Q: What does PET-MAD-S 1.6 (machine-learned potential) give for In4Ga2As3Sb3 (space group Cm)?
A: The bulk modulus is 49 GPa.